Within transition-state theory on r2SCAN+rVV10, the reaction [C6H4N3]* + Hf(NMe2)4 → NMe2* + [C6H4N3]Hf(NMe2)3* (Hf(NMe2)4 = tetrakis(dimethylamido)hafnium) at a full inhibitor layer of benzotriazole (bound by benzotriazole + OH* → C6H4N3* + H2O; 4.2 per nm²), less one molecule per cell, on amorphous HfO2 with 6.7 OH per nm² (1.19 nm² cell, gas at 10 Pa) (remark: not checked against measurements; from a constrained structure, not a true saddle; in the adsorbed product the ligand only bridges to the surface; one patch of a glass that a learned potential made; the product can fall back, so it assumes a further step that takes 1 s; the top is only an upper limit; the top may be a constrained point on the way into the layer; the top of the way in, as none of the reaction's own was located; with estimated vibrations) is found to have a log10 of the net rate per site in s⁻¹, ignoring competing reactions (150 °C) of -10.8, a log10 of the net rate per site in s⁻¹, ignoring competing reactions (250 °C) of -11.8 and a log10 of the net rate per site in s⁻¹, ignoring competing reactions (350 °C) of -13.3.